* Fe3MgNi2O24P6Sb (space group P1, #1): r2SCAN+U average Bader volume of Mg 5.0 Å^3, average Bader volume of Ni 10.5 Å^3, average Bader volume of Fe 9.1 Å^3, average Bader volume of Sb 8.6 Å^3, average Bader volume of P 2.8 Å^3, average Bader volume of O 15.1 Å^3
* K2SrNp2O7 (space group I4/mmm): r2SCAN+U average Bader volume of K 20.9 Å^3, average Bader volume of Sr 17.6 Å^3, average Bader volume of Np 15.0 Å^3, average Bader volume of O 16.3 Å^3
* Cr2Mn3O24P6Sb (space group P1, #1): r2SCAN+U average Bader volume of Mn 9.1 Å^3, average Bader volume of Cr 8.9 Å^3, average Bader volume of Sb 8.9 Å^3, average Bader volume of P 2.9 Å^3, average Bader volume of O 15.0 Å^3
* Eu2InO7Sb (space group Imma, #74): r2SCAN average Bader volume of Eu 15.2 Å^3, average Bader volume of In 11.8 Å^3, average Bader volume of Sb 9.0 Å^3, average Bader volume of O 13.6 Å^3
* Sr-Pd-Au-Al compound Sr2PdAu3Al4 (space group P-4m2, #115): r2SCAN average Bader volume of Sr 18.5 Å^3, average Bader volume of Pd 26.6 Å^3, average Bader volume of Au 35.0 Å^3, average Bader volume of Al 10.1 Å^3
* BaGeS3 (space group P21/c): r2SCAN+rVV10 average Bader volume of Ba 27.2 Å^3, average Bader volume of Ge 12.7 Å^3, average Bader volume of S 28.2 Å^3
* KCuCoBr5 (potassium copper cobalt bromide) (space group C2/c, #15): r2SCAN+U+rVV10 average Bader volume of K 21.8 Å^3, average Bader volume of Cu 12.4 Å^3, average Bader volume of Co 13.8 Å^3, average Bader volume of Br 36.1 Å^3
* W2RhIr2B5 (space group Imm2): r2SCAN average Bader volume of W 12.1 Å^3, average Bader volume of Rh 15.0 Å^3, average Bader volume of Ir 16.3 Å^3, average Bader volume of B 6.8 Å^3
* Y-Zn-Ga compound Y3Zn2Ga (space group P4/mmm, #123): r2SCAN average Bader volume of Y 17.5 Å^3, average Bader volume of Zn 27.2 Å^3, average Bader volume of Ga 29.3 Å^3
* BiOSbSe2 (space group P4/nmm, #129): r2SCAN+rVV10 average Bader volume of Bi 19.3 Å^3, average Bader volume of Sb 22.8 Å^3, average Bader volume of O 12.3 Å^3, average Bader volume of Se 29.9 Å^3
* Ga-Sn-Bi compound GaSnBi2 (space group P4/mmm, #123): r2SCAN+rVV10 average Bader volume of Ga 22.4 Å^3, average Bader volume of Sn 27.2 Å^3, average Bader volume of Bi 30.3 Å^3
* La3Bi (space group Pm-3m): r2SCAN+rVV10 average Bader volume of La 28.7 Å^3, average Bader volume of Bi 41.2 Å^3
* ordered LaPt2Sb0.5As1.5 (space group P-4m2, #115): r2SCAN average Bader volume of La 21.6 Å^3, average Bader volume of Pt 22.3 Å^3, average Bader volume of Sb 20.3 Å^3, average Bader volume of As 18.1 Å^3
* TeSe (space group I4/m): r2SCAN+rVV10 average Bader volume of Te 30.5 Å^3, average Bader volume of Se 28.5 Å^3
* Sm3Si2O8Cl (space group Pnma): r2SCAN average Bader volume of Sm 15.3 Å^3, average Bader volume of Si 2.8 Å^3, average Bader volume of O 15.0 Å^3, average Bader volume of Cl 26.4 Å^3
* LiBi(CO3)2 (space group R-3): r2SCAN average Bader volume of Li 3.1 Å^3, average Bader volume of Bi 17.5 Å^3, average Bader volume of C 3.1 Å^3, average Bader volume of O 13.8 Å^3